Computed values

| compound | case | method | ⟨d(Si-Ge)⟩ to the surface before the kick [Å] | oxygen–silicon bond length to the surface before the kick [Å] | pre-kick Si-H bond length in the group [Å] | pre-kick Si-O bond length in the group [Å] | Σq_Bader of the group before the kick [e] |
|---|---|---|---|---|---|---|---|
| Si₀.₅Ge₀.₅(100)-(2×1) with one H on each dimer atom, then O added at 1.6 per nm² | recoil ejection of SiHO from the surface, SiHO incl. shared ligands, outward surface-normal kick, 2 Si-Ge, 1 O-Si surface bonds, Si 1.36 Å below the top atom, 1.22 nm² cell, 0 K | r2SCAN meta-GGA | 2.41 | 1.64 | 1.49 | 1.64 | -0.55 |